Task: estimate the r2SCAN meta-GGA result for P in Si(001) in the presence of I (Δμ = −0.48 eV).
Answer: surface free energy 0.831 J/m^2, potential for clearing -1.11 eV and distance from a phase boundary 0.51 eV